DFT results

[r2SCAN-D4//ωB97X-D3(BJ)] the gas-phase ion-pair formation e⁻ + GeH(NMe2) → Ge(NMe2)⁺ + H⁻ + e⁻ (remark: not checked against measurements): thermodynamic energy threshold E_thr at 0 K = 8.76 eV
[LAK on r2SCAN geometries] amorphous InGaZnO4 of low density (5.53 g/cm³), Zn atom (bonded to 4 O; 3.46 Å from the defect) at an O vacancy (charge +2; the missing O was bonded to 1 Ga and 3 Zn; nearest metals Ga at 2.3 Å, Zn at 2.6 Å, Zn at 3.1 Å, Zn at 3.5 Å and Ga at 3.6 Å) (remark: such values missed their lab check; a learned potential made the glass; the sign means little, as η is near 1): C_Q(⁶⁷Zn) = -26.1 MHz
[ωB97X-D3(BJ)] reactant complex of the gas-phase oxidative addition Ru(dmbd)(CO)2 + CH3CH2I → Ru(C2H5)(dmbd)I(CO)2, singlet; dmbd: 2,3-dimethylbutadiene: ΔS(298 K, 1 bar) relative to separated reactants = -186.5 J/(mol K), Σq_Hirshfeld (atoms of reactant 1) = -0.20 e
[HSE06 (relaxed in HSE06)] interstitial O in non-crystalline Ga-Zn oxide of metal ratio Ga:Zn = 2:1, site whose q = 0 relaxed structure is a peroxide, cation distances 1.86 Å (Ga) and 1.92 Å (Ga) for one O, 2.04 Å (Ga) and 2.11 Å (Zn) for the other (remark: a learned potential made the glass; not checked against measurements, and a related check on crystals missed; one site in one model; a lower form of another sort isn't counted): (0/-) thermodynamic transition level below the conduction band edge = 1.50 eV, (-/2-) thermodynamic transition level below the conduction band edge = 2.11 eV, (0/-) thermodynamic transition level above the valence band edge = 1.28 eV, (-/2-) thermodynamic transition level above the valence band edge = 0.68 eV
[DFT (r2SCAN)] amorphous Ga-Zn-O with Ga:Zn = 5:1, Ga atom (bonded to 4 O; 3.80 Å from the defect) at an O vacancy holding one H (charge -1; as H on metal; the missing O was bonded to 3 Ga; nearest metals Ga at 1.6 Å, Ga at 1.8 Å, Ga at 2.1 Å, Ga at 3.4 Å and Ga at 3.4 Å) (remark: such values missed their lab check; a learned potential made the glass; metals trap two of the electrons, and in HSE06 such forms are almost never as stable as charge +1): NQCC C_Q for Ga-71 = -19.4 MHz, EFG tensor asymmetry = 0.31
[r2SCAN+rVV10] Ti(OMe)4 adsorbed on fluorinated α-Al2O3(0001), with 15.3 bridging F per nm², coverage 0.73 per nm², intact: d_min(Ti_ads···F_surf), nonbonded = 3.23 Å, largest change in d(Ti–O) from the free to the adsorbed molecule = 0.021 Å
[ωB97M-V//r2SCAN+rVV10] amorphous SiO2 with 4.1 OH per nm², MoO2Cl2 adsorbed on a full inhibitor layer of (diethylamino)trimethylsilane (bound by SiMe3(NEt2) + H* → SiC3H9* + C4H11N; 2.8 per nm²), 1.45 nm² cell (remark: not checked against measurements; one patch of a glass that a learned potential made; the slab has a lower form): adsorption energy for molecular (undissociated) adsorption, negative if favourable = -0.52 eV
[LAK on r2SCAN geometries] P-4m2 phase of Si3Ge with 1.5×10²¹ phosphorus atoms per cubic centimeter filling 4.17% of the silicon lattice positions, ordered alloy, periodic array of neutral dopants, site beside 4 Si, at the undoped r2SCAN lattice, site symmetry -42m, no spin-orbit coupling (remark: not checked against measurements; another form is close in energy, and other methods may prefer it): number of free electrons per dopant atom = 1
[r2SCAN+rVV10] polar orthorhombic phase (Pca21) of bulk Hf0.5Zr0.5O2, ordered alloy, at -1% biaxial strain in its (111) plane (remark: not checked against measurements): edge a of its 12-atom cell = 5.221 Å, edge b of its 12-atom cell = 5.017 Å, edge c of its 12-atom cell = 5.041 Å
[rev-vdW-DF2] hydroxylated bixbyite In2O3(111), with 3.4 bridging OH per nm², band of the bend of OH bonded to three In (the higher in wavenumber of 2 such; one mode per cell) at the reacting site after the step O-H* + HfCl4 → O-HfCl3* + HCl, 1.8 nm² cell (remark: not checked against measurements; noisy force constants; the product may have lower forms): infrared intensity I⊥ (per cell, field perpendicular to the surface plane) = 18 km/mol
[r2SCAN+rVV10] bare Si(001) slab with the (2×1) reconstruction, band of the antisymmetric deformation of GeH3 bonded to Ge (2 modes per cell) at the reacting site after the step GeH4(g) → GeH3* + H* (at neighbouring atoms of two dimers in one row (bare Si and bare Ge)), 2.4 nm² surface cell (remark: the product may have lower forms): ω_harm (intensity-weighted mean) = 873 1/cm, harmonic wavenumber after deuteration (H → D) = 621 1/cm
[scalar-relativistic MP2] neutral Pd atom interacting with a neutral Hg atom in vacuum, lowest potential curve found, separated-atom asymptote set to zero (remark: not checked against measurements): potential energy of interaction with the atoms 1.5 Å apart = 34.69 eV, potential energy of interaction with the atoms 1.6 Å apart = 22.07 eV, potential energy of interaction with the atoms 1.8 Å apart = 8.123 eV, potential energy of interaction with the atoms 2 Å apart = 2.253 eV, potential energy of interaction with the atoms 2.2 Å apart = -0.006 eV, potential energy of interaction with the atoms 2.4 Å apart = -0.714 eV
[r2SCAN + Kubo-Greenwood on PBEsol geometries] scandium silicide ScSi (space group Cmcm), Sc lattice sites left vacant at random, mean over directions with stationary atoms, defect-to-lattice-site ratio 6.2:100, or 12% of the scandium positions (remark: not checked against measurements): ρ_res = 144 μΩ·cm, specific residual resistivity of the defects ρ0/c = 23 μΩ cm per % of sites
[rev-vdW-DF2] SiH2Cl2 on the Co/Si-terminated (110) surface of CoSi2 (remark: some starts fell apart, so it may be short-lived): shortest Cl–Co bond length between adsorbate and surface = 2.52 Å, longest intra-adsorbate Cl-Si bond length = 2.10 Å, d(Si–H) in the adsorbate = 1.48 Å
[ωB97M-V//ωB97X-D3(BJ)] gaseous TiCl(NH2)2, name: diamidochlorotitanium (remark: not checked against measurements): VIE = 7.58 eV, adiabatic ionization energy = 7.37 eV, electron affinity (vertical) = 0.12 eV
[LDA on r2SCAN+rVV10 geometries] Al_Hf + V_O complex at the (110)-plane 180° domain wall in Pca2₁ orthorhombic Hf0.5Zr0.5O2, with the tetragonal pattern reversed and the polar layers in register, cations ordered in planes that alternate along c, charge +1, defect at (0, 0, 0) and (0.25, -0.25, 0.25) of the non-polar parent's cell, 3-fold O site, one defect per 74 Å² of wall, wall moving with oxygen crossing the cation plane (remark: not checked against measurements; depends on the cell's width; an upper bound; uncorrected for its images' field, which can attract the wall): energy barrier for the domain wall to step through the defect in the easier direction = 0.344 eV, barrier to the wall stepping through the defect in the less favorable direction = 0.788 eV, overall DW propagation barrier across the defect site (easier direction) = 0.821 eV, overall DW propagation barrier across the defect site (harder direction) = 0.821 eV
[r2SCAN+rVV10//rev-vdW-DF2] reaction C2H4(a) → CH2CH(a) + H(a) on δ-Ni2Si(100), Ni termination, b < a < c axis convention (remark: the same calculation in rev-vdW-DF2 missed its lab check): forward activation barrier from the adsorbed reactant = 0.90 eV, energy of the activated complex relative to the reactant in the gas phase = -0.63 eV
[HSE06 on r2SCAN geometries] amorphous mixed oxide of indium, gallium and zinc in the atomic proportions 2:1:1, In atom (bonded to 5 O; 2.90 Å from the defect) at interstitial H (charge -1; as H on metal; nearest metals Ga at 1.5 Å, In at 2.3 Å, In at 2.9 Å, In at 3.1 Å and In at 3.3 Å) (remark: such values missed their lab check, which had only other elements; a learned potential made the glass; usually not the lowest form at this charge; includes a lasting rearrangement of the glass): ¹¹⁵In NQCC (C_Q) = 226 MHz
[r2SCAN+rVV10//rev-vdW-DF2] surface step NiCl2* + SiI3* → NiCl* + SiClI3* on the silicon-terminated (111) face of NiSi2 (remark: the same calculation in rev-vdW-DF2 missed its lab check; only an estimate, as no saddle converged; the top lies below the separated reactants or products): energy barrier measured from the isolated adsorbed reactants = 0.15 eV
[r2SCAN on r2SCAN+rVV10 geometries] adsorbate-free W(110), intact adsorbed B2H6, adsorption density 0.88 nm⁻² (remark: partly dissociated, with a bond stretched by over 18%; at best metastable, as a reacted form is lower): work function Φ of the adsorbate/substrate system = 4.90 eV
[DFT (r2SCAN)] H_i in a-In-Ga-Zn-O (In:Ga:Zn = 10:1:1), EF − E_CBM = 0, Δμ = 0 with respect to ½H2 (remark: a learned potential made the glass; not checked against measurements; some of its traps are shallow in r2SCAN, and may ionise in a larger cell): standard deviation of the formation energy over sites, charge state -1 = 0.47 eV
[RPBE//rev-vdW-DF2] Ti(CH3CH(CH3)O)2N adsorbed on N/Ti-terminated TiN(100) (remark: the same calculation in rev-vdW-DF2 missed its lab check): energy of formation from Ti(s), CH4(g), H2O(g), NH3(g) and H2(g) = 3.10 eV
[ωB97X-D3(BJ)] the gas-phase addition MoO2I2 + SiH4 → MoO(SiH3)(OH)I2: Mo Hirshfeld charge (first reactant) = 0.75 e, length of the hydrogen–silicon bond that reacts in the second reactant = 1.48 Å, second-reactant Mayer bond order for the H–Si bond that undergoes reaction = 0.96
[r2SCAN ΔSCF on r2SCAN+rVV10 geometries] adsorbate-free Ru(0001), O atom (bonded to C, and to 2 Ru of the surface) of intact adsorbed butanal, adsorption density 0.99 nm⁻² (remark: its lab check passed, but had no case like this): Fermi-referenced O 1s XPS binding energy calibrated to a single measured peak = 530.87 eV